Computed values

transition-state theory on r2SCAN+rVV10 gives stepped Mo(110) with a single Mo adatom and a close-packed step having Bi at every second edge position (remark: this method missed its lab check on barriers; the adatom is metastable, as it's lower once it enters or rearranges the surface; the slab's magnetism may be an artefact; the added element's arrangement is assumed) a hop frequency per pathway along the bottom of the step at 25 °C of 0.24 s⁻¹, a hop frequency per pathway along the bottom of the step at 100 °C of 93 s⁻¹, a hop frequency per pathway along the bottom of the step at 250 °C of 83000 s⁻¹ and a hop frequency per pathway along the bottom of the step at 400 °C of 3.6e+06 s⁻¹.
transition-state theory on RPBE with PBEsol's prefactor predicts that one adsorbed Ir atom at an A-type step (square microfacet) of Ir(111) with an alternating Ir–Ru step edge (remark: the same calculation in r2SCAN+rVV10 missed its lab check on barriers; the added element's arrangement is assumed) has a hop frequency per pathway along the bottom of the step at 25 °C of 7.7e-08 s⁻¹, a hop frequency per pathway along the bottom of the step at 100 °C of 0.00073 s⁻¹, a hop frequency per pathway along the bottom of the step at 250 °C of 25 s⁻¹ and a hop frequency per pathway along the bottom of the step at 400 °C of 8100 s⁻¹.
transition-state theory on PBEsol with r2SCAN+rVV10's prefactor predicts that one Ru adatom at the A step of Ag(111), the step with a square microfacet (remark: the same calculation in r2SCAN+rVV10 missed its lab check on barriers; the adatom is metastable, as it's lower once it enters or rearranges the surface) has a hop frequency per pathway along the bottom of the step at 25 °C of 3000 s⁻¹, a hop frequency per pathway along the bottom of the step at 100 °C of 200000 s⁻¹, a hop frequency per pathway along the bottom of the step at 250 °C of 2.4e+07 s⁻¹ and a hop frequency per pathway along the bottom of the step at 400 °C of 3.4e+08 s⁻¹.
transition-state theory on r2SCAN+rVV10 with PBEsol's prefactor predicts that a lone Ru adatom on stepped Pt(111) at the B step (triangular microfacet) (remark: this method missed its lab check on barriers; the slab's magnetism may be an artefact) has a hop frequency per pathway along the bottom of the step at 25 °C of 5.5 s⁻¹, a hop frequency per pathway along the bottom of the step at 100 °C of 1200 s⁻¹, a hop frequency per pathway along the bottom of the step at 250 °C of 530000 s⁻¹ and a hop frequency per pathway along the bottom of the step at 400 °C of 1.6e+07 s⁻¹.